First-principles data

Task: estimate the DFT (r2SCAN) result for Ti-doped InGaZnO₄ (R3m, 25% of Zn sites substituted, 3.1×10²¹ cm⁻³) (crystal with separate Ga and Zn layers, neutral dopants in a periodic supercell, undoped r2SCAN lattice parameters, without SOC) (remark: not checked against measurements; dopant states pin the Fermi level, so the carrier count is an estimate; the valence band edge is ill-defined).
Answer: mean energy of the second-lowest majority-spin Ti d level in the conduction band (above the valence band edge) 5.24 eV, bottom of the second-lowest majority-spin Ti d level in the conduction band (above the valence band edge) 4.80 eV, top of the second-lowest majority-spin Ti d level in the conduction band (above the valence band edge) 6.41 eV, filling of the second-lowest majority-spin Ti d level in the conduction band 0.0 % and share on Ti of the second-lowest majority-spin Ti d level in the conduction band 60 %

Q: What does DFT (r2SCAN) give for β-phase Ga₂O₃ (C2/m) at a doping level of 3.2×10²¹ cm⁻³ (Ti substituting for 8.33% of the Ga atoms) (periodic supercell, dopant charge state q = 0, site next to 6 O, undoped r2SCAN cell parameters, SOC not included) (remark: not checked against measurements; dopant states pin the Fermi level, so the carrier count is an estimate)?
A: The mean energy of the second-lowest majority-spin Ti d level in the conduction band (above the valence band edge) is 4.57 eV, the bottom of the second-lowest majority-spin Ti d level in the conduction band (above the valence band edge) is 4.29 eV, the top of the second-lowest majority-spin Ti d level in the conduction band (above the valence band edge) is 4.90 eV, the filling of the second-lowest majority-spin Ti d level in the conduction band is 0.0 % and the share on Ti of the second-lowest majority-spin Ti d level in the conduction band is 82 %.